{"compound": "amorphous In-Ga oxide (In:Ga = 1:2)", "system": "O atom (bonded to 3 In and 1 Ga; 3.24 Å from the defect) at interstitial H (charge +1; as a hydroxyl; nearest metals In at 2.5 Å, In at 2.5 Å, In at 2.7 Å, Ga at 2.7 Å and Ga at 2.7 Å)", "method": "LAK on r2SCAN geometries", "remark": "such values missed their lab check; a learned potential made the glass", "¹⁷O C_Q [MHz]": -1.80}
{"compound": "HfO2 (polar orthorhombic Pca2₁) doped with La on 6.25% of the cation sublattice and charge-balanced by vacancies on 1.56% of O sites", "system": "clamped to the polar phase's (111) plane at -1% biaxial strain, in its own lowest orientation, one quasi-random Hf30La2O63 cell", "method": "r2SCAN+rVV10", "mean Bader net atomic charge on lanthanum [e]": 2.13, "mean Bader net atomic charge on hafnium [e]": 2.72, "mean Bader net atomic charge on oxygen [e]": -1.36}
{"compound": "an O vacancy near the interface of HfO2/SiO2 on Si(001)", "system": "4.6 Å into the amorphous HfO2 from interface 3, the second interface of SiO2 with HfO2, at a site bonded to 3 Hf", "method": "TASK", "remark": "one site in one model; a metastable level in HSE06; the same calculation in HSE06 missed its lab check", "E_t − E_v (+1/0), Si [eV]": 0.30}
{"compound": "gas-phase reaction HfF3I + HI → HfF2I2 + HF", "method": "PBE0-D3(BJ)//ωB97X-D3(BJ)", "remark": "the same calculation in ωB97M-V missed its lab check on transition metals' reaction enthalpies", "heat of reaction ΔH at 298 K [kJ mol⁻¹]": 32.3}
{"compound": "Si3H8* → SiH3SiHSiH3* + H* on Co/Si-terminated CoSi(100) with 3.4 preadsorbed CH2CHCH2 per nm²", "system": "1.17 nm² cell", "method": "r2SCAN+rVV10//rev-vdW-DF2", "remark": "not checked against measurements; the layer rearranges into a higher form than its reference, and a lower one may exist; it may split as it lands; the slab's lower magnetic state isn't used", "ΔE_rxn (species adsorbed separately) [eV]": 0.23}
{"compound": "gas-phase protolysis YCp3 + HCOOH → Y(HCOO)Cp2 + CpH", "method": "transition-state theory with Eckart tunneling on ωB97M-V//ωB97X-D3(BJ)", "remark": "this method missed its lab check on rates; overstated, as the saddle lies below the reactants", "log10 of the high-pressure-limit rate constant (cm³ molecule⁻¹ s⁻¹) at 100 °C": -11.5, "log10 of the high-pressure-limit rate constant (cm³ molecule⁻¹ s⁻¹) at 200 °C": -12.1, "log10 of the high-pressure-limit rate constant (cm³ molecule⁻¹ s⁻¹) at 300 °C": -12.5, "log10 of the high-pressure-limit rate constant (cm³ molecule⁻¹ s⁻¹) at 400 °C": -12.7}
{"compound": "amorphous form of In2O3", "system": "O atom (bonded to 4 In at 2.10 to 2.30 Å) (the lower in coupling of 2 such), defect-free, quenched sample 5", "method": "r2SCAN with semicore states", "remark": "such values missed their lab check; a learned potential made the glass; the sign means little, as η is near 1", "¹⁷O C_Q [MHz]": -2.01}
{"compound": "In-Ga-Zn oxide (amorphous, 2:3:1 metal atomic ratio)", "system": "Ga atom (bonded to 4 O; 2.57 Å from the defect) at an O vacancy holding two H (charge +2; as one H on metal and a hydroxyl; the missing O was bonded to 2 In and 1 Ga; nearest metals Ga at 1.8 Å, In at 2.1 Å, In at 2.5 Å, Ga at 2.9 Å and Zn at 3.1 Å)", "method": "HSE06 on r2SCAN geometries", "remark": "such values missed their lab check; a learned potential made the glass", "⁷¹Ga quadrupole coupling constant (C_Q) [MHz]": -11.3}
{"compound": "otherwise clean GaP(110)", "system": "reaction Cl* + H* → HCl(g) (recombinative desorption) at two top atoms that face each other across a trough (Ga-Cl and P-H), 1.25 nm² cell", "method": "r2SCAN+rVV10", "remark": "the saddle may be that of another motion", "ZPE correction to the forward activation energy [eV]": -0.04}
{"compound": "reaction between adsorbed Ir(acac)2 and one oxygen adatom on Ir(100) yielding surface-bound Ir(CH3C(O)CHC(CH2)O)(acac) and OH species", "system": "acac: acetylacetonate", "method": "optB88-vdW//rev-vdW-DF2", "remark": "the same calculation in rev-vdW-DF2 missed its lab check; the barrier may be too low, as DFT didn't follow the whole path; the barrier may be far too high, as the path may not begin at the reactant's lowest pose", "activation barrier with respect to the separately adsorbed reactants [eV]": 1.23}
{"compound": "Si0.5Ge0.5(100) with coadsorbed OH (on every dimer Si) and H (on every dimer Ge) in an alternating-side pattern along the row", "system": "etch step (*Ge)(*GeH)(*Si)Si(OH) + H2O(g) + H2O(g) → (*Ge)(*Si)Si(OH)2 + *GeH2 + H2O(g) (H2O breaking the Si-Ge dimer bond, with a second H2O as the proton's relay), at the Si that starts bonded to O at 1.66, Si at 2.36, Ge at 2.40 and Ge at 2.46 Å, whose 2.46 Å bond breaks, 1.22 nm² cell", "method": "transition-state theory on r2SCAN+rVV10", "remark": "this method missed its lab check on barriers; a higher saddle may lie on the way; one random arrangement of the alloy", "log base 10 of the per-second reaction rate constant of the adsorbed species at 25 °C": -6.1, "log base 10 of the per-second reaction rate constant of the adsorbed species at 250 °C": 1.1}
{"compound": "In-Ga-Zn oxide (amorphous, 5:1:6 metal atomic ratio)", "system": "In atom (bonded to 5 O; 3.48 Å from the defect) at interstitial H (charge -1; as a hydroxyl; nearest metals Zn at 2.3 Å, Zn at 2.6 Å, In at 2.7 Å, In at 2.9 Å and In at 2.9 Å)", "method": "r2SCAN", "remark": "such values missed their lab check, which had only other elements; a learned potential made the glass; it may ionize in a larger cell; metals trap two of the electrons, and in HSE06 such forms are almost never as stable as charge +1; includes a lasting rearrangement of the glass", "¹¹⁵In quadrupolar coupling constant C_Q [MHz]": 194, "asymmetry η_Q of the quadrupole coupling tensor": 0.35}